DFT results

transition-state theory on RPBE//r²SCAN+rVV10 gives the reaction Sn-O-H* + InMe3 → Sn-O-InMe2* + CH4 (next cycle's ligand exchange; following O-H* + SnCl4 → O-SnCl3* + HCl and then O-SnCl3* + H2O → O-SnCl2(OH)* + HCl and then O-SnCl2(OH)* + H2O → O-SnCl(OH)2* + HCl and then O-SnCl(OH)2* + H2O → O-Sn(OH)3* + HCl; the grafted Sn is bonded to one O and one OH of the surface) on α-cristobalite SiO$_2$(101) surface with 4.9 single silanol groups/nm² (slab area 1.63 nm² per cell) (remark: r2SCAN+rVV10 missed its lab check on barriers; other bonds change too; the starting surface has a lower form) a decadic logarithm of the rate of passage over the barrier (s⁻¹ per empty site) starting from gas at 1 Torr and 100 °C of -9.1, a decadic logarithm of the rate of passage over the barrier (s⁻¹ per empty site) starting from gas at 1 Torr and 200 °C of -7.3, a decadic logarithm of the rate of passage over the barrier (s⁻¹ per empty site) starting from gas at 1 Torr and 300 °C of -6.1 and a decadic logarithm of the rate of passage over the barrier (s⁻¹ per empty site) starting from gas at 1 Torr and 400 °C of -5.3.